Computed values

Compound & Symmetry & Case & Theory & Remark & Electron work function [eV] \\
\hline
Ta-Ru compound Ta5Ru3 & P4/mmm & (1 1 0) surface plane, 4.5 Å film & HISS & - & 4.4 \\
Sc-Co-Cu compound Sc3CoCu2 & P4/mmm & (1 0 1) surface plane, 9.0 Å film & HSE06 & doubtful & 3.4 \\
Mg-In-Al compound Mg5In4Al & P4/mmm & (1 1 0) surface plane, 6.8 Å film & HSE06 & - & 3.9 \\
YNiGe2 (yttrium nickel germanide) & Cmcm & (0 0 1) surface plane, 6.2 Å film & r2SCAN & - & 4.2 \\
ScRhAs (scandium rhodium arsenide) & P-62m & (10-10) surface plane, 5.7 Å film & PBEsol & - & 3.7 \\
Ba-Ir-Sn compound BaIr2Sn2 & Fddd & (0 1 0) surface plane, 11.5 Å film & PBEsol & - & 3.8 \\
Fe-Ga-Al compound Fe3GaAl & R-3m & (10-11) surface plane, 16.7 Å film & PBEsol & - & 4.4 \\
Co-Au-Cu-Sn compound CoAuCuSn3 & P-3m1 & (10-10) surface plane, 3.5 Å film & r2SCAN & - & 4.5 \\
D024 ZrPt3(0001) & - & 16.2 Å film & r2SCAN & doubtful: the differences between the cells may be largely numerical noise or rounding & 5.0 \\
La-Pd compound La3Pd & Cmcm & (1 1 0) surface plane, 11.0 Å film & HSE06 & - & 2.6 \\
Au-Sn compound Au2Sn & I4/mmm & (1 0 0) surface plane, 13.0 Å film & LDA & - & 4.6 \\
Ir-Rh-Al compound IrRhAl4 & C2/m & (0 1 0) surface plane, 3.6 Å film & optB88-vdW & - & 4.1 \\
Hf4AlP (hafnium aluminum phosphide) & I422 & (1 0 0) surface plane, 9.8 Å film & MS1 & - & 3.1 \\
Nb-Ru compound NbRu5 & Cmmm & (1 0 0) surface plane, 5.7 Å film & PBEsol & - & 4.8 \\
Ca-Rh-Zn compound CaRhZn & Pnma & (0 1 0) surface plane, 6.6 Å film & HSE06 & - & 3.3 \\
Nb-V-Mo compound Nb2V3Mo2 & R-3m & (0001) surface plane, 6.2 Å film & SOGGA & - & 3.7 \\